Q: What does DFT (r2SCAN) give for La6Rh3Ag in P2_1/m?
A: The nearest-neighbour La–Rh distance is 2.80 Å and the nearest-neighbour La–Ag distance is 3.26 Å.

Task: estimate the r²SCAN+rVV10 result for Ca4InSnP2 in Amm2 (remark: metallic, and in good metals electrons carry most of the heat).
Answer: B/G 1.84, longitudinal wave velocity 4.29 km/s, transverse sound velocity 2.41 km/s, mean sound velocity vm 2.68 km/s, θD 262 K and minimum lattice contribution to the thermal conductivity 0.55 W/(m K)